First-principles data

With HSE06@PBE, we obtain for ordered Ge1.5Si1.5N4 (space group P-6) (-0.75% biaxial strain in the (0001) plane) a calculated Eg (direct) of 4.745 eV.
With rev-vdW-DF2, we obtain for TiSiC2 (space group P6_3mc) an average volume per atom of 11.7 Å^3/atom.
Calculations on Mo6InS8 (space group R-3) (-0.75% biaxial strain in the (0001) plane) with DFT (PBEsol) yield an energy difference ΔE with respect to the unstrained lattice of 0.576 meV atom⁻¹ and an average of the two in-plane principal stresses (tension taken as positive) of -0.621 GPa.
Calculations on Sc3AlO6 (space group Cm) with DFT (PBEsol) yield an average volume per atom of 12.0 Å^3/atom.
With r2SCAN meta-GGA, we obtain for W3Ge2Si4 (space group Cm) (at 4 GPa) an average volume per atom of 13.7 Å^3/atom.
Calculations on La3Ti2N3O4 (space group I-4m2) (at 8 GPa) with DFT (PBEsol) yield a volume change of -3.848 %.
With PBEsol+D3, we obtain for ordered Ga1.5Al0.5PBi (space group Amm2) an average volume per atom of 25.4 Å^3/atom.
Calculations on Ta2SbVO10 (space group Pm) (at 20 GPa) with DFT-LDA yield a calculated Eg (direct) of 1.355 eV.
Calculations on BAl7P8 (space group R3m) with PET-MAD-S 1.6 (machine-learned potential) yield an average volume per atom of 19.4 Å^3/atom.
Calculations on Nb2CN (space group P3m1) (+3% biaxial strain in the (0001) plane) with DFT (PBEsol) yield a relative change in the (0001) interplanar spacing of -4.843 %.
Calculations on InAl2 (space group I4/mmm) (at 4 GPa) with r²SCAN+rVV10 yield a N(E) within ~0.2 eV of EF of 0.397 states/eV per atom.
Calculations on a 2D form of PtSSe with DFT (PBE) yield a calculated energy gap of 1.41 eV.
With r2SCAN meta-GGA, we obtain for SiGe5 (space group I-4m2) a softest optical mode frequency at q = 0 (negative if unstable) of 80.24 cm⁻¹.
With DFT (PBEsol), we obtain for RuWO5 (space group P4/mmm) a ρ of 5.075 g/cm^3, an average nearest-neighbor distance of 1.845 Å, a unit-cell edge length a of 5.211 Å and a unit cell dimension c of 8.794 Å.
Calculations on ScGa2AlO6 (space group R3) with MACE-MPA-0 (machine-learned potential) yield a bulk modulus K of 185 GPa.
With GW (G0W0 from PBEsol), we obtain for ordered Mg0.25Cd0.25Zn0.5O (space group Amm2) a calculated energy gap of 1.61 eV.
With PET-OMat-S (machine-learned potential), we obtain for B2 MgSc (space group Pm-3m) (started as Pmma) a formation energy of -0.04 eV per atom.
With AM05, we obtain for Hf2ZrC2N (space group P3m1) a formation energy of -1.31 eV per atom.
With rev-vdW-DF2, we obtain for beta-CdH2O2 a hole effective mass (harmonic mean over directions) of 1.176 m0, a Voigt–Reuss–Hill shear modulus of 23.97 GPa, an isotropic Young's modulus in the Voigt–Reuss–Hill (VRH) scheme of 61.71 GPa, a c11 of 110.4 GPa and a c12 of 53.48 GPa.
Calculations on ordered Mg0.25Zn0.75O (space group Pmm2) (-3% biaxial strain in the (001) plane, other dimensions held) with PET-OMat-S (machine-learned potential) yield a softest optical mode frequency at q = 0 (negative if unstable) of 84.05 cm⁻¹.
Calculations on Ruddlesden-Popper Sr2ZrO4 (space group I4/mmm) (at 4 GPa) with rigid-ion Morse (force field) yield an average volume per atom of 15.4 Å^3/atom.
Calculations on VO (space group I-4m2) with DFT (PBE) yield a N(E) within ~0.4 eV of EF of 0.837 states/eV per atom.
With DFT (PBE), we obtain for ordered Na0.5Li0.5I3O8 (space group P-4) (-1.6% biaxial strain in the (100) plane) a unit cell dimension c of 5.933 Å.
With DFT (PBE), we obtain for ordered Hf0.5Zr0.5O2 (space group Pmmn) (+0.8% biaxial strain in the (001) plane) an effective mass of electrons of 0.95 m0.